Simulation summary

Formula & Space group & Functional & Bulk modulus [GPa] \\
\hline
monoclinic LaBi3S6 & P2_1/m, monoclinic & r²SCAN+rVV10 & 47 \\
hexagonal Fe3GaSn2 & P6/mmm, hexagonal & r²SCAN & 107 \\
tetragonal NdFe2Si2 & I4/mmm, tetragonal & r²SCAN & 121 \\
rhombohedral WSi15N32 & R-3, rhombohedral & r²SCAN & 342 \\
cubic HfPtZn2 & Fm-3m, cubic & r²SCAN & 167 \\
orthorhombic Ho2Pd2Pb & Cmmm, orthorhombic & r²SCAN & 84 \\
rhombohedral LiMnI3 & R-3, rhombohedral & r²SCAN+U & 22 \\
rhombohedral Y3AsO6 & R-3, rhombohedral & r²SCAN & 147 \\
KZr12Te16 & P-1 & r²SCAN & 49 \\
tetragonal BaSr2Ca2F10 & I4/mmm, tetragonal & r²SCAN & 76 \\
triclinic BaGa2SiS6 & P1, triclinic & r²SCAN & 37 \\
monoclinic Zr2CuGa3 & Cm, monoclinic & r²SCAN+rVV10 & 132 \\